First-principles data

formula, space group, system, functional, result
Sr₄As₂O, "P4/nmm, No. 129", -, r2SCAN, mean atomic volume 28.9 Å³/atom
LiTiAl₆, "P4/mmm, No. 123", face: (0 0 1), r2SCAN, Wulff-averaged surface energy 1.05 J/m²; degree of flatness of the equilibrium particle shape 1.17; Wulff shape elongation 1; sphericity of the Wulff shape 0.91; formation energy ΔEf for a 5 nm crystallite -0.115 eV per atom; relative area of the {001} form in the equilibrium morphology 13 %